Calculated properties

HSE06 ΔSCF on r²SCAN+rVV10 geometries gives a surface Hf atom (bonded to 5 O, and to F of the adsorbate; 1.1 Å below the adsorbate-free surface's top heavy atom) beside reacted F2 (split into 2 × F (on Hf)) on clean (1̄11)-oriented monoclinic HfO₂ surface (coverage 0.76 per nm²) (remark: its lab check passed, but had no case like this; other products may be lower; less sure for a transition metal in a compound) a Hf 4f7/2 core-level shift with respect to the substrate line of 0.26 eV.